Computed values

We ran LDA on the (100) surface of BaMg2Ge2 in I4/mmm (6.9 Å film) and found that its work function is 3.12 eV.

When the (10-10) surface of VMoF6 in R-3 (7.4 Å film) is calculated with HISS, the calculated band gap is 2.69 eV.

We ran PBEsol on LaCoAs2 in P4/nmm and found that its formation energy is -0.90 eV/atom.

When Li replacing Ge (Li_{Ge}) in tetragonal GeO2 (substituted fraction x = 1/8) is calculated with HISS, the calculated widest gap near the Fermi level is 2.677 eV, the calculated gap between filled and empty levels is 0.000 eV, the net spin moment of the cell is 3 μB and the largest spin moment on one atom is 0.610 μB. In the lab, undoped GeO2 (rutile, P42/mnm) shows a band gap of 4.68 eV.

We ran LDA on the Sc2Ge(001) surface in No. 129 (film 22.3 angstroms in thickness) and found that its work function is 3.30 eV.

We ran optB88-vdW on In replacing Zn (In_{Zn}) in BaSrPd2Zn2 in No. 164 (substituted fraction x = 1/8) and found that its density of states within about 0.4 eV of the Fermi level is 0.427 states/eV per atom.

We ran PBEsol on SrPb3Ti2O8 in No. 38 and found that its volume is 13.7 Å³/atom.

We ran PET-OMat-S (machine-learned potential) on Pt4In in No. 74 and found that its formation energy is -0.23 eV/atom.